| crystal | functional | interface energy [J/m²] |
|---|---|---|
| LaRu2/InP(110) stack | DFT-r2SCAN | -1.64 |
| Be on BeTe(001) | DFT-r2SCAN | 1.71 |